DFT results

Calculations on a surface N atom (bonded to 2 Si, and to C of the adsorbate; 0.3 Å below the adsorbate-free surface's top heavy atom) beside reacted Pt(MeCp)Me3 (split into C9H15Pt (on N and Si) and H (on N)) on clean β-Si3N4(0001) surface (adsorbate coverage of 0.67 per nm²) with r2SCAN+rVV10 (remark: the surface is metastable, as it has a lower form; other products may be lower) yield a N-Si bond length (min) of 1.72 Å, a length of the longest nitrogen–silicon bond of 1.73 Å and a N–C bond length to the adsorbate of 1.48 Å.